PET-OMat-S (machine-learned potential) gives tetragonal HfZrGeSiS2 [P-4m2, no. 115] (superlattice with 2/2 periodicity) a shear modulus (Hill average) of 83.87 GPa, a Young's modulus (Hill average) of 205.5 GPa, an elastic constant C11 of 232.5 GPa, an elastic constant C12 of 71.03 GPa, an elastic constant C13 of 73.78 GPa and an elastic constant C33 of 218.4 GPa. EAM (force field) predicts that AgPb [P4/nmm] (2 + 2 superlattice) has a shear modulus (Hill average) of 14.62 GPa, a Young's modulus (Hill average) of 40.50 GPa, a Poisson's ratio (Hill average) of 0.385, a longitudinal speed of sound in a polycrystal of 2.659 km/s, a transverse speed of sound in a polycrystal of 1.148 km/s and an elastic Debye temperature of 134.6 K. PET-MAD-S 1.6 (machine-learned potential) gives HfZrCN [P3m1] (2 + 2 superlattice) a shear modulus (Hill average) of 137.8 GPa, a Young's modulus (Hill average) of 339.5 GPa and a highest zone-centre vibration of the computed cell of 692.5 cm⁻¹. PET-MAD-S 1.6 (machine-learned potential) predicts that TaNbMo2As4 [Pm] (1 + 1 superlattice) has a shear modulus (Hill average) of 71.05 GPa, a Young's modulus (Hill average) of 182.3 GPa and a highest zone-centre vibration of the computed cell of 270.6 cm⁻¹. PET-OMAD-S (machine-learned potential) predicts that cubic NaLiZn3Te4 [F-43m, no. 216] (superlattice with 2/2 periodicity) has a shear modulus (Hill average) of 10.93 GPa and a Young's modulus (Hill average) of 29.56 GPa. PET-OMAD-S (machine-learned potential) gives monoclinic GaAlSbAs [Pc, no. 7] (superlattice with 2/2 periodicity) a shear modulus (Hill average) of 31.19 GPa, a Young's modulus (Hill average) of 78.90 GPa, a Poisson's ratio (Hill average) of 0.265, a Vickers hardness (empirical estimate) of 4.709 GPa, a longitudinal speed of sound in a polycrystal of 4.532 km/s and a transverse speed of sound in a polycrystal of 2.563 km/s. GGA-PBEsol predicts that rhombohedral MnFeC2O6 [R-3, no. 148] (superlattice with 1/1 periodicity) (remark: not the ground state) has a shear modulus (Hill average) of 28.06 GPa, a Young's modulus (Hill average) of 77.98 GPa, a highest zone-centre vibration of the computed cell of 1374 cm⁻¹, a largest spin moment on one atom of 4.154 μB, a Poisson's ratio (Hill average) of 0.390 and a longitudinal speed of sound in a polycrystal of 6.283 km/s. MACE-MPA-0 (machine-learned potential) gives PdAs2 [C2/c] a shear modulus (Hill average) of 36.28 GPa, a Young's modulus (Hill average) of 94.73 GPa, a Poisson's ratio (Hill average) of 0.305, a longitudinal speed of sound in a polycrystal of 4.316 km/s, a transverse speed of sound in a polycrystal of 2.284 km/s and an elastic Debye temperature of 278.2 K.